AlGa2B3N6 [Cm]
functional: WC
remark: doubtful: it includes the strain energy of another functional's geometry
alloy formation enthalpy from the R3m parent compounds GaBN2 and AlBN2: -2.425 meV/atom